[the study of a defect (r2SCAN+rVV10, against HSE06's band edges)] Bi2OSr4 (I4mm), substitutional rubidium on the strontium site: ΔEf of the defect at midgap under optimal growth conditions for its formation = 0.04 eV
[the study of a defect (r2SCAN, against HSE06's band edges)] low quartz (O2Si), substitutional fluorine on the oxygen site: ΔEf of the defect at midgap under optimal growth conditions for its formation = 1.06 eV